Simulation summary

Task: estimate the r2SCAN meta-GGA result for Co4RuNb (space group F-43m, No. 216).
Answer: near-Fermi-level density of states (DOS, window half-width ≈ 0.2 eV) 0.841 states/eV per atom, spin polarization near the Fermi level -36.30 % and highest spin magnetic moment among all atomic sites 1.808 Bohr magnetons

Q: What does MACE-MPA-0 (machine-learned potential) give for Ga3SbAs4 (space group P3m1, No. 156)?
A: The volume is 26.1 A^3/atom.

Task: estimate the PBE0 result for HfS2Br2 (space group C2/m, No. 12) (+4.5% isotropic strain within the (001) plane).
Answer: computed band gap 3.22 eV

Q: What does BLYP give for MgLaIrGe2 (space group I-4m2) (+1.2% uniaxial strain along [001])?
A: The near-Fermi-level density of states (DOS, window half-width ≈ 0.2 eV) is 0.516 states/eV per atom, the ΔE vs. the undeformed cell is 1.023 meV per atom and the stress along the uniaxial loading direction (positive for tension) is 1.188 GPa.